First-principles data

At the r2SCAN+rVV10 level, a polar o-phase (Pca21) ZrO2 (010) film with 6 layers of metal ions and vacuum on both sides (polar axis: c, biaxial strain: -3%, adsorbates: none) (remark: not checked against measurements) shows a bulk in-plane stress parallel to the 4.93 Å cell axis at the film's strain (negative if compressive) of -11.55 GPa, a normal stress in the film plane at 90° to the 4.93 Å cell edge for bulk material under identical strain (compression negative) of -12.65 GPa, an absolute in-plane shear stress of the equally strained bulk along the 4.93 Å lattice vector of 0.02 GPa, an in-plane surface stress τ in the direction of the 4.93 Å cell vector (positive in tension) of 4.06 N/m, a surface stress f⊥ (perpendicular to the 4.93 Å cell edge, positive for tension) of 5.98 N/m and an absolute shear surface stress along the 4.93 Å lattice vector of 0.76 N/m.